Computed values

| compound | space group | case | theory | remark | defect formation energy [eV] |
|---|---|---|---|---|---|
| Mg2Pb3S3Se2 | Cm | neutral lead vacancy (site 1 of 3), relative to the pure elements, supercell of 30 atoms | MS2 | doubtful: it includes the strain energy of another functional's geometry | 2.15 |
| CsCuBr3 | I4/mmm | neutral bromine vacancy (site 2 of 2), relative to the pure elements, supercell of 30 atoms | r2SCAN+D4 | doubtful: it includes the strain energy of another functional's geometry | 0.94 |
| Rb2PdHg2Cl8 | C2/m | neutral antisite mercury on the rubidium sublattice, relative to the pure elements, supercell of 26 atoms | r2SCAN+D3(BJ) | - | 4.58 |
| Ba2GaNbO6 | P4/mmm | neutral antisite niobium on the gallium sublattice, relative to the pure elements, supercell of 40 atoms | hybrid DFT (HSE06) | doubtful: it includes the strain energy of another functional's geometry | -2.21 |
| HfNiP | Pnma | neutral Ni vacancy, 24-atom cell, from the pure elements | DFT (r2SCAN) | - | 0.88 |
| Ga2Al2TeSe3 | P3m1 | neutral selenium vacancy (site 2 of 6), relative to the pure elements, supercell of 48 atoms | rev-vdW-DF2 | - | 2.89 |
| Sr2In | I4/mmm | neutral antisite indium on the strontium sublattice, In-rich limit, 27-atom supercell | DFT (PBEsol) | - | -0.10 |
| orthorhombic perovskite BaPbO3 | - | neutral antisite lead on the barium sublattice, relative to the pure elements, supercell of 30 atoms | hybrid DFT (HSE06) | doubtful: it includes the strain energy of another functional's geometry | 4.41 |
| gamma-brass Cu9Al4 | - | neutral aluminum vacancy (11-fold site), Al-rich limit, 52-atom supercell | PET-OMat-S (machine-learned potential) | - | 1.78 |
| YTaCo4B4 | P4/mmm | neutral cobalt vacancy, relative to the pure elements, supercell of 40 atoms | DFT (r2SCAN) | - | 2.74 |
| Sc3Ir2Cu | Cmmm | neutral iridium vacancy, relative to the pure elements, supercell of 24 atoms | DFT (r2SCAN) | - | 2.31 |
| ZrMo3S5Te3 | P3m1 | neutral antisite tellurium on the sulfur sublattice (site 2 of 5), relative to the pure elements, supercell of 36 atoms | DFT-LDA | doubtful: it includes the strain energy of another functional's geometry | 0.88 |
| FrBe2BO3F2 | R32 | neutral Fr vacancy, 36-atom cell, from the pure elements | BEEF-vdW | doubtful: it includes the strain energy of another functional's geometry | 6.06 |
| TaRu2Pt | P4/mmm | neutral Ta-on-Ru antisite, 32-atom cell, from the pure elements | hybrid DFT (HSE06) | doubtful: it includes the strain energy of another functional's geometry | 0.06 |
| In6Se3S2 | C2/m | neutral S interstitial, 33-atom cell, from the pure elements | DFT (PBEsol) | - | 0.28 |
| V15Al | Pm-3m | neutral boron at an interstitial site, V-rich limit, 32-atom supercell | TM | doubtful: it includes the strain energy of another functional's geometry | 0.48 |